Compound & Space group & Theory & Remark & Magnetic moment [μB/atom] \\
\hline
tetragonal Th3In2Po3 & P4/mmm, tetragonal & DFT (r2SCAN) & - & 0.0 \\
La3Fe2Si2P & I4/mmm & DFT (r2SCAN) & - & 0.0 \\
monoclinic NiSe2 & P2/m, monoclinic & r2SCAN+rVV10 & - & 0.0 \\
BeGeCl4 & P21/m & vdW-DF-cx & - & 0.0 \\
KPbBiF6 & Cmcm & DFT (r2SCAN) & - & 0.0 \\
cubic Ca2RuPd & Fm-3m, cubic & r2SCAN+rVV10 & the magnetic order is undecided & 0.0 \\
hexagonal ZrAl2C2 & P6_3/mmc, hexagonal & DFT (r2SCAN) & - & 0.0 \\
orthorhombic Y5AgSn2 & Cmcm, orthorhombic & DFT (r2SCAN) & - & 0.0 \\
cubic Cs2Mg2W3O12 & P2_13, cubic & r2SCAN+rVV10 & - & 0.0 \\
Cs2Mg2(SO4)3 & P213 & r2SCAN+rVV10 & - & 0.0 \\
hexagonal AcAl11SiO17N2 & P6_3mc, hexagonal & DFT (r2SCAN) & - & 0.0 \\
β1-K2ThF6 & - & DFT (r2SCAN) & - & 0.0 \\